According to r2SCAN, TiP2(110) surface in I4/mcm, tetragonal has a surface energy σ of 1.2 J m-2. At the r2SCAN level, YWSi(001) surface in P4/nmm, tetragonal shows a surface energy σ of 1.1 J m-2.